An O atom (of a hydroxyl; neighbours Zn at 1.97 Å (which has 5 O), In at 2.25 Å (6 O); H at 0.983 Å; 0.98 Å from the defect) at interstitial H (charge +1; as a hydroxyl; nearest metals Ga at 2.3 Å, Zn at 2.5 Å, In at 2.5 Å, Ga at 2.6 Å and Zn at 2.9 Å) in amorphous In-Ga-Zn oxide (In:Ga:Zn = 2:1:2) was studied in r2SCAN with a full core hole (remark: such values missed their lab check; a learned potential made the glass), where its shift of the onset of the O K-edge absorption (relative to the same atom without the defect) equals 1.71 eV and its shift of the centroid of the O K-edge absorption (relative to the same atom without the defect) equals 0.84 eV. Within DFT (r2SCAN), an In atom (bonded to 6 O; 3.90 Å from the defect) at interstitial H (charge -1; as H on metal; nearest metals Zn at 1.7 Å, Zn at 1.8 Å, Zn at 1.9 Å, In at 3.3 Å and In at 3.3 Å) in amorphous In-Ga-Zn-O (In:Ga:Zn = 5:1:3) (remark: such values missed their lab check, which had only other elements; a learned potential made the glass; usually not the lowest form at this charge) is found to have a quadrupole coupling C_Q of ¹¹⁵In of 167 MHz and a field-gradient asymmetry η of 0.32. Within r2SCAN with semicore states, a Ga atom (bonded to 4 O at 1.77 to 1.88 Å) (the higher in coupling of 2 such) in amorphous Ga-Zn oxide (Ga:Zn = 5:1) (defect-free, quenched sample 2) (remark: such values missed their lab check; a learned potential made the glass) is found to have a quadrupole coupling C_Q of ⁷¹Ga of -22.5 MHz. Ga_{Al} in α-Al₂O₃ (1E20 defects/cm3 of charge -2, Ga relaxes away from the ideal site, no phonon scattering by carriers, single-mode RTA, 300 K) was studied in r2SCAN + T-matrix and Boltzmann transport (remark: this method missed its lab check on dopants that give free carriers; the defect's scattering is probably a little low; may not be converged in the phonon mesh), where its phonon frequency (below which 50% of the heat is carried) equals 4.0 THz and its phonon mean free path (below which 50% of the heat is carried) equals 41 nm. P21/c Hf₀.₅Zr₀.₅O₂ co-doped with 3.12% Al and 3.12% Y on the cation sublattice, charge-compensated by vacancies on 1.56% of O sites (zero stress, one Hf₁₅Zr₁₅AlYO₆₃ special quasirandom structure (SQS)) was studied in DFT (r2SCAN) (remark: not checked against measurements), where its calculated band gap (counting any defect levels) equals 4.27 eV. A Ga atom (bonded to 1 H at 1.54 Å and 3 N at 1.96 to 1.97 Å; 0.9 Å into the GaN from the interface at the Ga face (0001) of GaN) in a stack of Al₂O₃/GaN(0001) was studied in hybrid DFT (HSE06) (remark: one small model of the interface; the glass has partly ordered), where its intrinsic-atomic-orbital (IAO) charge of Ga (ground state) equals 0.66 e. oxygen adatom on the clean TaC (100) surface (coverage of 0.78 nm⁻²) was studied in r2SCAN+rVV10 (remark: a bond of the surface opens), where its deformation energy of the surface equals 1.98 eV, its interaction energy of the deformed adsorbate and surface equals -8.20 eV, its nonlocal dispersion term of the adsorption energy equals -0.01 eV, its zero-point energy change on adsorption equals 0.08 eV and its highest harmonic wavenumber of the adsorbate equals 908 cm-1. Within PBEsol+SOC + Landauer transport, the fcc Ir Σ3(112)[11̄0] symmetric tilt GB with Si solute (substitutional solute on the Ir site, 1.38 atoms nm⁻²) (remark: the same calculation in r2SCAN missed its lab check on pure metals' clean boundaries; may not be converged) is found to have a specific resistance added to the clean boundary's of 0.062 fΩ m², a specific resistance of 0.663 fΩ m², a mean electron reflection probability of 55.8 % and a Landauer conductance per area of 0.8408 ×10¹⁵ S/m².